Computed values

amorphous Ge32P14Si10Te44; r2SCAN+rVV10 (remark: a learned potential made the glass); density 4.922 g/cm3; Young modulus 29.7 GPa; mean coordination number (MCN) 2.99; average bond distance 2.595 angstrom; E_form 0.0466 eV per atom
amorphous Ti46Nb32Ta22 oxide; r2SCAN+rVV10 (remark: a learned potential made the glass); density 4.991 g/cm3; Young modulus 99.6 GPa; cation coordination number (mean) 5.57; average bond distance 1.944 angstrom; E_form -3.07 eV per atom
amorphous Zr48La29Si23 oxide; r2SCAN+rVV10 (remark: a learned potential made the glass); density 5.075 g/cm3; Young modulus 99.8 GPa; cation coordination number (mean) 6.00; average bond distance 2.182 angstrom; E_form -3.56 eV per atom
a-TiO2–Ta2O5–Al2O3 (69.3 mol% TiO2, 24.2 mol% Ta2O5, 6.5 mol% Al2O3); r2SCAN+rVV10 (remark: a learned potential made the glass); density 5.477 g/cm3; Young modulus 100 GPa; cation coordination number (mean) 5.46; average bond distance 1.926 angstrom; E_form -3.16 eV per atom
a-Al2O3–SiO2–B2O3–SrO (28.9 mol% Al2O3, 42.3 mol% SiO2, 12 mol% B2O3, 16.9 mol% SrO); r2SCAN+rVV10 (remark: a learned potential made the glass); density 2.760 g/cm3; Young modulus 70.5 GPa; cation coordination number (mean) 4.33; average bond distance 1.855 angstrom; E_form -3.04 eV per atom
a-Al2O3-SrO (molar ratio 90.5:9.5); r2SCAN+rVV10 (remark: a learned potential made the glass); density 3.324 g/cm3; Young modulus 162 GPa; cation coordination number (mean) 4.81; average bond distance 1.880 angstrom; E_form -3.24 eV per atom
a-Se57Sb31As6Si6; r2SCAN+rVV10 (remark: a learned potential made the glass); density 4.799 g/cm3; Young modulus 16.6 GPa; mean coordination number (MCN) 2.58; average bond distance 2.564 angstrom; E_form -0.205 eV per atom
amorphous Hf54Ta25Si14Y7 oxide; r2SCAN+rVV10 (remark: a learned potential made the glass); density 7.751 g/cm3; Young modulus 118 GPa; cation coordination number (mean) 5.85; average bond distance 2.044 angstrom; E_form -3.43 eV per atom
amorphous Y67Lu23Si10 oxide; r2SCAN+rVV10 (remark: a learned potential made the glass); density 5.883 g/cm3; Young modulus 109 GPa; cation coordination number (mean) 6.00; average bond distance 2.238 angstrom; E_form -3.72 eV per atom
amorphous Zr56Ba44 oxide; r2SCAN+rVV10 (remark: a learned potential made the glass); density 5.277 g/cm3; Young modulus 75.0 GPa; cation coordination number (mean) 6.42; average bond distance 2.433 angstrom; E_form -3.47 eV per atom
amorphous Sb45Te55; r2SCAN+rVV10 (remark: a learned potential made the glass); density 5.880 g/cm3; Young modulus 21.0 GPa; mean coordination number (MCN) 2.67; average bond distance 2.897 angstrom; E_form 0.0108 eV per atom
a-La2O3–Ta2O5 (70 mol% La2O3, 30 mol% Ta2O5); r2SCAN+rVV10 (remark: a learned potential made the glass); density 7.015 g/cm3; Young modulus 87.3 GPa; cation coordination number (mean) 6.75; average bond distance 2.374 angstrom; E_form -3.57 eV per atom
a-Al0.87Zr0.13O0.77N0.53; r2SCAN+rVV10 (remark: a learned potential made the glass); density 3.523 g/cm3; Young modulus 176 GPa; cation coordination number (mean) 4.46; average bond distance 1.901 angstrom; E_form -2.43 eV per atom
a-In2O3–Ga2O3–HfO2 (63.7 mol% In2O3, 13.3 mol% Ga2O3, 23 mol% HfO2); r2SCAN+rVV10 (remark: a learned potential made the glass); density 7.037 g/cm3; Young modulus 115 GPa; cation coordination number (mean) 5.55; average bond distance 2.117 angstrom; E_form -2.09 eV per atom
a-La2O3-Sc2O3 (molar ratio 86:14); r2SCAN+rVV10 (remark: a learned potential made the glass); density 5.996 g/cm3; Young modulus 80.5 GPa; cation coordination number (mean) 6.30; average bond distance 2.411 angstrom; E_form -3.66 eV per atom
a-HfO2-SiO2 (molar ratio 84:16); r2SCAN+rVV10 (remark: a learned potential made the glass); density 8.152 g/cm3; Young modulus 126 GPa; cation coordination number (mean) 5.85; average bond distance 2.047 angstrom; E_form -3.59 eV per atom
a-Al2O3–ZrO2–HfO2–Y2O3 (43.4 mol% Al2O3, 38.2 mol% ZrO2, 14.7 mol% HfO2, 3.7 mol% Y2O3); r2SCAN+rVV10 (remark: a learned potential made the glass); density 4.734 g/cm3; Young modulus 146 GPa; cation coordination number (mean) 5.39; average bond distance 1.981 angstrom; E_form -3.42 eV per atom
a-ZrO2–Sc2O3–Ta2O5–MgO (59.2 mol% ZrO2, 19.1 mol% Sc2O3, 12.5 mol% Ta2O5, 9.2 mol% MgO); r2SCAN+rVV10 (remark: a learned potential made the glass); density 5.649 g/cm3; Young modulus 139 GPa; cation coordination number (mean) 6.26; average bond distance 2.100 angstrom; E_form -3.54 eV per atom
a-Te38Ge31S31; r2SCAN+rVV10 (remark: a learned potential made the glass); density 4.320 g/cm3; Young modulus 19.8 GPa; mean coordination number (MCN) 2.65; average bond distance 2.460 angstrom; E_form -0.102 eV per atom
a-Te37.7Sb23Ge18As13Se8.3; a learned potential; density 5.505 g/cm3; total atomic number density 31.43 atoms/nm³; average CN 2.997
a-Si0.85B0.15O0.2N1.15; r2SCAN+rVV10 (remark: a learned potential made the glass); density 2.901 g/cm3; Young modulus 222 GPa; cation coordination number (mean) 3.88; average bond distance 1.698 angstrom; E_form -1.27 eV per atom
amorphous Ge21Sb10Se60Te9; r2SCAN+rVV10 (remark: a learned potential made the glass); density 4.566 g/cm3; Young modulus 15.2 GPa; mean coordination number (MCN) 2.54; average bond distance 2.471 angstrom; E_form -0.161 eV per atom
amorphous Si63Al23B14 oxide; r2SCAN+rVV10 (remark: a learned potential made the glass); density 2.326 g/cm3; Young modulus 71.9 GPa; cation coordination number (mean) 3.91; average bond distance 1.627 angstrom; E_form -2.93 eV per atom
a-Nb2O5–La2O3–GeO2–TiO2 (28.1 mol% Nb2O5, 20 mol% La2O3, 34.1 mol% GeO2, 17.8 mol% TiO2); r2SCAN+rVV10 (remark: a learned potential made the glass); density 4.865 g/cm3; Young modulus 70.8 GPa; cation coordination number (mean) 5.87; average bond distance 2.129 angstrom; E_form -2.92 eV per atom
amorphous Ni65Ti35 alloy; r2SCAN (remark: a learned potential made the glass); density 7.318 g/cm3; mean coordination number (MCN) 12.2; average bond distance 2.602 angstrom; E_form -0.308 eV per atom
a-Si0.4Al0.31Hf0.29O0.74N0.74; r2SCAN+rVV10 (remark: a learned potential made the glass); density 5.218 g/cm3; Young modulus 163 GPa; cation coordination number (mean) 4.58; average bond distance 1.901 angstrom; E_form -2.24 eV per atom
a-SiO2–La2O3–SrO (78.5 mol% SiO2, 10.5 mol% La2O3, 11 mol% SrO); r2SCAN+rVV10 (remark: a learned potential made the glass); density 3.429 g/cm3; Young modulus 69.4 GPa; cation coordination number (mean) 4.79; average bond distance 1.988 angstrom; E_form -3.17 eV per atom
a-Te42As31Ge27; r2SCAN+rVV10 (remark: a learned potential made the glass); density 5.231 g/cm3; Young modulus 24.8 GPa; mean coordination number (MCN) 2.88; average bond distance 2.589 angstrom; E_form 0.0748 eV per atom
a-HfO2–SiO2–Sc2O3 (74 mol% HfO2, 21.9 mol% SiO2, 4.2 mol% Sc2O3); r2SCAN+rVV10 (remark: a learned potential made the glass); density 7.545 g/cm3; Young modulus 133 GPa; cation coordination number (mean) 5.77; average bond distance 2.040 angstrom; E_form -3.56 eV per atom
amorphous Zr58Hf27La15 oxynitride with 28% N; r2SCAN+rVV10 (remark: a learned potential made the glass); density 6.809 g/cm3; Young modulus 135 GPa; cation coordination number (mean) 6.23; average bond distance 2.208 angstrom; E_form -3.10 eV per atom
amorphous Fe72B14Ni14 alloy; r2SCAN (remark: a learned potential made the glass); density 7.582 g/cm3; mean coordination number (MCN) 12.4; average bond distance 2.503 angstrom; E_form 0.0490 eV per atom
a-SnO2–In2O3–ZnO–ZrO2 (41.9 mol% SnO2, 16.3 mol% In2O3, 20.9 mol% ZnO, 20.9 mol% ZrO2); r2SCAN+rVV10 (remark: a learned potential made the glass); density 6.315 g/cm3; Young modulus 126 GPa; cation coordination number (mean) 5.65; average bond distance 2.103 angstrom; E_form -2.11 eV per atom